First-principles data

Ca2AlO3F in P4/nmm by r2SCAN => bulk modulus 134 GPa
C16H15N3O5 in P-1, #2 by r2SCAN+rVV10 shifted to the HSE06 gap => index of refraction at 589 nm for light polarized 46° from the c-axis 1.71, index of refraction at 589 nm along a principal axis tilted 41° from a 1.76, refractive index for 589 nm light polarised at an angle of 16° to the b-axis 1.96
BaLaMg2Ru in P4/mmm by r2SCAN => mean imaginary dielectric constant ε₂ due to interband transitions at wavelengths of 800 to 2500 nm 19
ZrSe5 in Cmcm, #63 by r2SCAN+rVV10 => average QTAIM charge of Zr 1.92 e, average QTAIM charge of Se -0.38 e
LiPaBr6 in C2, #5 by r2SCAN+rVV10 => density of states effective mass for electrons 37 m0, effective conduction band density of states (300 K) 5.7e+21 cm⁻³, spacing of the two lowest CBs 0.17 eV, mh 1.7 m0, hole DOS effective mass 2.7 m0, effective valence band density of states (300 K) 1.1e+20 cm⁻³
HfZrTi2N4 in P2/m, #10 by HSE06 => calculated Eg 0.00 eV
La2MgZn3Ge4 in P-4m2, #115 by r2SCAN (remark: metallic, and in good metals electrons carry most of the heat) => bulk/shear modulus ratio 2.19, P-wave velocity VP 4.24 km/s, shear wave velocity 2.26 km/s, average sound velocity 2.52 km/s, characteristic Debye temperature Θ 274 K, κ_min 0.65 W/m·K
MgPd2Al3 in P6/mmm, #191 by r2SCAN => Pd 4d projected DOS at the Fermi level (states/eV per Pd atom) 0.12, Al 3p projected DOS at the Fermi level (states/eV per Al atom) 0.30